Within r2SCAN+U, MoNaFr$_{2}$F$_{6}$ (Fm-3m, #225) is found to have an average QTAIM atomic volume of Fr of 34.6 Å3, an average QTAIM atomic volume of Na of 8.8 Å3, an average QTAIM atomic volume of Mo of 12.4 Å3 and an average QTAIM atomic volume of F of 15.1 Å3. In$_{3}$Co$_{2}$Ti$_{3}$ (P-62m, #189) was studied in DFT-r2SCAN, where its average QTAIM atomic volume of Ti equals 11.2 Å3, its average QTAIM atomic volume of Co equals 17.4 Å3 and its average QTAIM atomic volume of In equals 21.6 Å3. PuY$_{4}$Se$_{5}$ (Immm, #71) was studied in DFT-r2SCAN, where its average QTAIM atomic volume of Y equals 16.2 Å3, its average QTAIM atomic volume of Pu equals 22.1 Å3 and its average QTAIM atomic volume of Se equals 31.1 Å3. In3BiTe (P21/m) was studied in r2SCAN+rVV10, where its average QTAIM atomic volume of In equals 27.1 Å3, its average QTAIM atomic volume of Bi equals 38.0 Å3 and its average QTAIM atomic volume of Te equals 40.0 Å3. Within r2SCAN+rVV10, SnPbPoSe (R3m, #160) is found to have an average QTAIM atomic volume of Pb of 27.5 Å3, an average QTAIM atomic volume of Sn of 26.0 Å3, an average QTAIM atomic volume of Po of 40.9 Å3 and an average QTAIM atomic volume of Se of 31.7 Å3. GaPd$_{6}$Ba$_{2}$As (R-3m, #166) was studied in DFT-r2SCAN, where its average QTAIM atomic volume of Ba equals 26.9 Å3, its average QTAIM atomic volume of Pd equals 22.0 Å3, its average QTAIM atomic volume of Ga equals 15.2 Å3 and its average QTAIM atomic volume of As equals 18.3 Å3. Within r2SCAN+U, Ba2FePdO6 (Fm-3m) is found to have an average QTAIM atomic volume of Ba of 20.5 Å3, an average QTAIM atomic volume of Fe of 7.3 Å3, an average QTAIM atomic volume of Pd of 10.6 Å3 and an average QTAIM atomic volume of O of 11.8 Å3. Within DFT-r2SCAN, Zr$_{4}$Mg$_{5}$Sc$_{4}$ (I4/m, #87) is found to have an average QTAIM atomic volume of Sc of 19.5 Å3, an average QTAIM atomic volume of Mg of 20.3 Å3 and an average QTAIM atomic volume of Zr of 31.5 Å3.